Computed values

Q: What does r²SCAN+rVV10 give for the reaction [C2H3O2]* + RuCpEt(CO)2 → [C2H3O2]Ru(C5H5)Et(CO)* + CO (RuCpEt(CO)2 = dicarbonyl(cyclopentadienyl)(ethyl)ruthenium) at a full inhibitor layer of acetic acid (bound by AcOH + OH* → C2H3O2* + H2O; 3.4 per nm²) on amorphous SiO2 with 4.1 OH/nm² (in-plane cell area 1.45 nm²) (remark: an unconfirmed saddle; one patch of a glass that a learned potential made; the slab has a lower form)?
A: The Bader charge of the reacting O atom at the transition state is -1.21 e, the Bader charge of the reacting Ru atom at the transition state is 0.91 e and the Bader charge of the reacting C atom at the transition state is 1.05 e.